DFT results

Within r2SCAN+rVV10, a (100) slab of Co2CaB2N (space group No. 139) (t_film = 5.1 Å) is found to have a magnetic moment of 0.3 μB per atom.
The (110) surface of Ta2WMn (space group P4/mmm) (4.4 Å film) was studied in r²SCAN, where its magnetic moment equals 0.7 μB per atom.
Within GGA-PBEsol, a (110) slab of Ni2Co3Fe (space group No. 12) (t_film = 9.6 Å) is found to have a magnetic moment of 1.5 μB per atom.
A (100) surface slab of PtCo2Mo (approximately 7 Å thick, with Rh on the outermost Co sites) was studied in HSE, where its magnetic moment equals 0.4 μB per atom.
A (111) film of La6CSb2 (about 12 Å thick (on the ordered crystal's own axes), with Gd for the outermost La) was studied in GGA-PBEsol, where its magnetic moment equals 2.5 μB per atom.
Within r²SCAN, a (100) surface slab of Al2VTi (t_film ≈ 8 Å, surface ∥ parent {110}_tet, Tl replacing the outermost Al) (remark: doubtful) is found to have a magnetic moment of 0.1 μB per atom.
Within r²SCAN, Co3Fe5B8 (space group No. 8) (remark: doubtful) is found to have a magnetic moment of 0.4 μB per atom.
A (101) slab of NiSc5Mg4 (space group No. 123) (t_film = 12.6 Å) was studied in r²SCAN (remark: doubtful), where its magnetic moment equals 0.2 μB per atom.
Within GGA-PBEsol, a (110) slab of Bi2FeF8 (space group No. 12) (t_film = 11.5 Å) is found to have a magnetic moment of 0.4 μB per atom.
Within r²SCAN, B2 TiCo (space group Pm-3m) is found to have a magnetic moment of 0.4 μB per atom.
Within optB88-vdW, a (100) slab of SnMnTl2Te4 (space group No. 121) (t_film = 12.6 Å) (remark: not the ground state) is found to have a magnetic moment of 0.6 μB per atom.
iron(II) niobate (space group No. 12) was studied in r2SCAN+rVV10, where its magnetic moment equals 0.4 μB per atom.
Within r²SCAN, a (11-20) slab of ZnMn2C (space group No. 166) (t_film = 4.2 Å) is found to have a magnetic moment of 1.6 μB per atom.
Within r²SCAN, TiHfMnIn2S6 (space group No. 5) is found to have a magnetic moment of 0.5 μB per atom.
Within TM, a (100) surface slab of RhFe5 (approximately 13 Å thick, with Os on the outermost Fe sites) is found to have a magnetic moment of 1.7 μB per atom.
Within HSE, MnNi4Ge6 (space group I-42m) is found to have a magnetic moment of 0.4 μB per atom.
Within HSE, CeMg2Si2 (space group No. 123) is found to have a magnetic moment of 0.2 μB per atom.
Within HISS, the (0001) surface of UPt3 (space group P63/mmc) (5.0 Å film) is found to have a magnetic moment of 0.5 μB per atom.
Within r²SCAN, a (001) slab of Fe4ScP2 (space group No. 136) (t_film = 3.5 Å) is found to have a magnetic moment of 1.6 μB per atom.
A (11-20) slab of Al6NiCo (space group No. 160) (t_film = 4.1 Å) was studied in GGA-PBEsol, where its magnetic moment equals 0.2 μB per atom.
Within r²SCAN, a (11-20) slab of Cu3AgCo3 (space group No. 160) (t_film = 5.1 Å) is found to have a magnetic moment of 0.8 μB per atom.
A (100) slab of FeNb2Ta3 (space group No. 65) (t_film = 9.0 Å) was studied in r2SCAN+rVV10, where its magnetic moment equals 0.2 μB per atom.
Sn2CdPd3Gd3 (space group No. 38) was studied in GGA-PBEsol, where its magnetic moment equals 2.4 μB per atom.
A (010) slab of iron(II) pyrophosphate (space group No. 12) (t_film = 11.9 Å) was studied in optPBE-vdW, where its magnetic moment equals 0.7 μB per atom.
Within HISS, an ultrathin sheet of NiSn2F6 (space group No. 147) (1L nanosheet) is found to have a magnetic moment of 0.2 μB per atom.
Within GGA-PBEsol, a (001) surface slab of ordered LaP0.8As0.2 (thickness ≈ 11 Å, indexed as {110} in the underlying cubic cell, Ce substituted for the outermost La) is found to have a magnetic moment of 0.1 μB per atom.
ordered Mn2Ga0.5Al2.5 (space group No. 12) was studied in GGA-PBEsol, where its magnetic moment equals 0.8 μB per atom.
Mo2VNbSe6Te2 (space group No. 44) was studied in rev-vdW-DF2, where its magnetic moment equals 0.1 μB per atom.
Within r²SCAN, the (110) surface of GdNbO4 (space group C2/c) (14.4 Å film) is found to have a magnetic moment of 1.2 μB per atom.
A (010) slab of Pt5Cr (space group No. 65) (t_film = 17.5 Å) was studied in GGA-PBEsol, where its magnetic moment equals 0.4 μB per atom.
Ni2TmP2 (space group No. 139) was studied in r²SCAN, where its magnetic moment equals 0.3 μB per atom.
Within LDA, CrU2N3 (space group No. 71) is found to have a magnetic moment of 0.0 μB per atom.